r2SCAN run on Au₂Rh₂Ba₅ (space group Cmce), 197Au Mössbauer spectrum finished: QS(Au) = -0.84 mm/s, main component Vzz of the EFG tensor at Au = -7.90 ×10²¹ V/m², EFG asymmetry parameter η at the Au site = 0.15
r2SCAN+rVV10 run on Bi₄Au₃Sm₃ (space group I4̄3d), 197Au Mössbauer spectrum finished: QS(Au) = -0.03 mm/s, main component Vzz of the EFG tensor at Au = -0.33 ×10²¹ V/m², EFG asymmetry parameter η at the Au site = 0.00
r2SCAN run on Zn₂AuLa (space group Cmcm), 197Au Mössbauer spectrum finished: QS(Au) = 2.75 mm/s, main component Vzz of the EFG tensor at Au = 25.3 ×10²¹ V/m², EFG asymmetry parameter η at the Au site = 0.38
r2SCAN run on Sr2AgIrO6 (space group P-1), 193Ir Mössbauer spectrum finished: QS(Ir) = -2.00 mm/s, main component Vzz of the EFG tensor at Ir = -12.4 ×10²¹ V/m², EFG asymmetry parameter η at the Ir site = 0.56
r2SCAN run on BaLaAu2Zn2 (space group P-3m1), 197Au Mössbauer spectrum finished: QS(Au) = 3.07 mm/s, main component Vzz of the EFG tensor at Au = 28.9 ×10²¹ V/m², EFG asymmetry parameter η at the Au site = 0.00
r2SCAN run on IrBaO₄ (space group P1̄), 193Ir Mössbauer spectrum finished: QS(Ir) = -4.61 mm/s, main component Vzz of the EFG tensor at Ir = -26.8 ×10²¹ V/m², EFG asymmetry parameter η at the Ir site = 0.86
r2SCAN run on ZnIr₂ZrLa (space group I4̄m2), 193Ir Mössbauer spectrum finished: QS(Ir) = -3.91 mm/s, main component Vzz of the EFG tensor at Ir = -24.0 ×10²¹ V/m², EFG asymmetry parameter η at the Ir site = 0.58
r2SCAN run on Co3IrPt4 (space group Pmma), 193Ir Mössbauer spectrum finished: QS(Ir) = -0.87 mm/s, main component Vzz of the EFG tensor at Ir = -5.60 ×10²¹ V/m², EFG asymmetry parameter η at the Ir site = 0.22
r2SCAN run on AuMnAg₂Cl₈ (space group P1̄), 197Au Mössbauer spectrum finished: QS(Au) = -0.66 mm/s, main component Vzz of the EFG tensor at Au = -5.91 ×10²¹ V/m², EFG asymmetry parameter η at the Au site = 0.57
r2SCAN run on BiAu₂Pd (space group P4/mmm), 197Au Mössbauer spectrum finished: QS(Au) = -1.56 mm/s, main component Vzz of the EFG tensor at Au = -14.7 ×10²¹ V/m², EFG asymmetry parameter η at the Au site = 0.00
r2SCAN+rVV10 run on Bi₂AuSr₄Sb₂ (space group C2/m), 197Au Mössbauer spectrum finished: QS(Au) = -6.34 mm/s, main component Vzz of the EFG tensor at Au = -59.5 ×10²¹ V/m², EFG asymmetry parameter η at the Au site = 0.18
r2SCAN run on In₂AuZr (space group P4/mmm), 197Au Mössbauer spectrum finished: QS(Au) = 1.94 mm/s, main component Vzz of the EFG tensor at Au = 18.3 ×10²¹ V/m², EFG asymmetry parameter η at the Au site = 0.00